| Crystal | Symmetry | Functional | Result |
|---|---|---|---|
| TaV2CN2 | Cm | r²SCAN | dimensionless electron–phonon coupling λel-ph 0.509; electron mean free path (EMFP) at 300 K 2.772 nm |
| Sr3SSe2 | P-3m1, #164 | GGA-PBEsol | lowest zone-centre optic mode frequency (negative when imaginary) 80.16 cm^-1; average high-frequency dielectric constant 5.223; polarization-averaged long-wavelength refractive index 2.285; linear birefringence (e-ray index minus o-ray index) -0.003 |